First-principles data

With MACE-MPA-0 (machine-learned potential), we obtain for TiAlSiN [P6₃mc, hexagonal] (remark: doubtful: it relaxed to a cell whose proportions differ from the given one's by over 8%; without LO-TO splitting) a highest zone-center phonon frequency of 465 cm-1.

Calculations on Sc₂GeS [R-3m, rhombohedral] with DFT (PBEsol) (remark: without LO-TO splitting) yield a highest zone-center phonon frequency of 304 cm-1.

Calculations on MoWPbSrO₈ [I-4, tetragonal] with DFT (PBEsol) (remark: without LO-TO splitting) yield a highest zone-center phonon frequency of 908 cm-1.

With DFT (PBEsol), we obtain for AsTe₂ [C2/m, monoclinic] (remark: without LO-TO splitting) a highest zone-center phonon frequency of 192 cm-1.

Calculations on MoAuLiO₄ [I-4, tetragonal] with r2SCAN meta-GGA (remark: without LO-TO splitting) yield a highest zone-center phonon frequency of 870 cm-1.

With rVV10, we obtain for TeS₂ [R-3m, rhombohedral] (remark: without LO-TO splitting) a highest zone-center phonon frequency of 271 cm-1.

With DFT (PBEsol), we obtain for Nb₂GaLuO₈ [Cm, monoclinic] (remark: without LO-TO splitting) a highest zone-center phonon frequency of 885 cm-1.

Calculations on K2Pd3Se4 [Fmmm] with SevenNet-l3i5 (machine-learned potential) (remark: without LO-TO splitting) yield a highest zone-center phonon frequency of 214 cm-1.

With r2SCAN meta-GGA, we obtain for Al₃Ga₂N₃P₂ [R3m, rhombohedral] (external pressure of 7.5 GPa) (remark: without LO-TO splitting) a highest zone-center phonon frequency of 762 cm-1.

Calculations on ScAl3N4 [Amm2] (+1% biaxial strain in the (010) plane) with DFT (PBEsol) (remark: without LO-TO splitting) yield a highest zone-center phonon frequency of 710 cm-1.

Calculations on CdScLaMg [F-43m, cubic] (uniaxial strain ∥ [100]: +2%) with HSE06 hybrid DFT (remark: without LO-TO splitting) yield a highest zone-center phonon frequency of 215 cm-1.

With PET-OMat-S (machine-learned potential), we obtain for MgLiSb [P6₃mc, hexagonal] (remark: without LO-TO splitting) a highest zone-center phonon frequency of 267 cm-1.

Calculations on Ga₂In₄As₃Sb₃ [P3m1, trigonal] (uniaxial strain ∥ [1-100]: -1%) with DFT (PBEsol) (remark: without LO-TO splitting) yield a highest zone-center phonon frequency of 242 cm-1.

Calculations on HfSn3SSe7 [P3m1] (-1.2% biaxial strain in the (0001) plane) with rVV10 (remark: without LO-TO splitting) yield a highest zone-center phonon frequency of 296 cm-1.

With PET-OMAD-S (machine-learned potential), we obtain for LaAuGa6 [P4/mmm] (remark: without LO-TO splitting) a highest zone-center phonon frequency of 248 cm-1.

Calculations on InIrTiSr [F-43m, cubic] with PET-OMat-S (machine-learned potential) (remark: without LO-TO splitting) yield a highest zone-center phonon frequency of 192 cm-1.